First-principles data

With transition-state theory with Eckart tunneling on PW6B95-D3(BJ)//ωB97X-D3(BJ), we obtain for the gas-phase silylation reaction SnCl4 + Si2H6 → Sn(SiH3)Cl3 + SiH3Cl (remark: not checked against measurements) a log10 of the bimolecular rate constant in cm³/(molecule·s) at 100 °C (high-pressure limit) of -35.7, a log10 of the bimolecular rate constant in cm³/(molecule·s) at 200 °C (high-pressure limit) of -31.1, a log10 of the bimolecular rate constant in cm³/(molecule·s) at 300 °C (high-pressure limit) of -28.1 and a log10 of the bimolecular rate constant in cm³/(molecule·s) at 400 °C (high-pressure limit) of -26.0.